Calculated properties

Crystal  Space group  observed  Functional  Remark  net spin moment [Bohr magnetons per atom]
TiMoO4F2  Pc  -  r²SCAN+rVV10  -  0.00
orthorhombic P₃Ru₂Ti  P2₁2₁2₁  -  r²SCAN+rVV10  -  0.00
rhombohedral NiO₃Pd₂  R3̄m  -  r²SCAN+U  -  0.02
orthorhombic CaN₂Sn  Fdd2  -  r²SCAN+rVV10  -  0.00
monoclinic B₁₂H₉Mg  C2/m  -  r2SCAN meta-GGA  -  0.00
orthorhombic O₄PbZn₂  Imma  -  r2SCAN meta-GGA  -  0.00
tetragonal AlPS₄  P4̄2c  -  rev-vdW-DF2  -  0.00
LiBiHg4S3  P-43m  -  r²SCAN+rVV10  -  0.00
orthorhombic RuSb₄Y₃  Pmc2₁  -  r²SCAN+rVV10  -  0.00
orthorhombic Co₂Ru₅  Cmc2₁  -  r2SCAN meta-GGA  the magnetic order is undecided  0.56
IrSbTe4  P-1  -  r²SCAN+rVV10  -  0.00
MgNb2Si  P4bm  -  r2SCAN meta-GGA  the magnetic order is undecided  0.03
Sc3In  Pm-3m  Sc3In (P63/mmc): saturation moment per atom 0.03 μB  r2SCAN meta-GGA  -  0.47
rhombohedral Ca₄O₅Ti  R3̄m  -  r2SCAN meta-GGA  the magnetic order is undecided  0.00
hexagonal COsRe₂  P6₃mc  -  r2SCAN meta-GGA  -  0.00
orthorhombic CoFe₃Ge₄Y₂  C222  -  r2SCAN meta-GGA  the magnetic order is undecided  0.00